Computed values

crystal & symmetry & system & theory & a-axis lattice constant [Å] & unit-cell edge length c [Å] & mean dopant-site bond length (CN = 4) [Å] & volume change per atom [%] \\
\hline
cobalt chromite & I41/amd, tetragonal & gallium substituting for cobalt, 1 in 4 & DFT-r2SCAN & 5.893 & 8.344 & 1.895 & 0.479 \\